First-principles data

## Ag4 S6 Se1 Te1 Tl4 (space group P1), +3.6% [001] uniaxial strain, lateral dimensions fixed
DFT (r2SCAN) results
energy relative to the unstrained cell: 7.475 meV/atom
uniaxial stress, positive in tension: 2.461 GPa

## Ca1 La2 O4 (space group Cmcm)
DD-r2SCANH results
calculated band gap: 5.00 eV

## Cu2CdTiSe4 (space group Amm2)
DFT (r2SCAN) results
volume: 23.5 Å³/atom

## La<sub>2</sub>Si<sub>2</sub>O<sub>7</sub> (lanthanum pyrosilicate) (space group Fd-3m)
DFT (r2SCAN) results
calculated smallest direct gap: 4.848 eV